DFT results

Q: What does r2SCAN give for CaP in P-62m (at 300 K)?
A: The cubic force at classical thermal amplitudes (% of harmonic) is 20, the percentage of the inverse lifetime of heat-carrying phonons due to four-phonon collisions is 7 and the percentage of lattice thermal conductivity from wave-like tunnelling is 4.

Task: estimate the r2SCAN result for NbMg2N3 in C2/c.
Answer: computed direct band gap 2.33 eV

Task: estimate the r2SCAN result for La2YScS6 in P21/c.
Answer: specific isochoric heat capacity cv at T = 298 K 0.381 kJ/(kg K)

Q: What does r2SCAN+rVV10 give for TeSe in P1 (T = 300 K)?
A: The lattice component of thermal conductivity (κl) is 1.6 W/(m K), the lattice thermal conductivity κ_pure of isotopically pure material is 1.6 W/(m K), the κ_lat (grain size 100 nm) is 1.2 W/(m K), the lattice thermal diffusivity is 1.2 mm²/s, the CV/V is 1.34 MJ/(m³ K) and the heat-capacity-weighted anharmonic phonon linewidth as a percentage of frequency is 2.4.